Ru$_{2}$VSc(102) surface (No. 123); r2SCAN meta-GGA; electron work function: 4.37 eV
Hg$_{2}$Au(0001) surface (No. 194); r²SCAN+rVV10; electron work function: 4.31 eV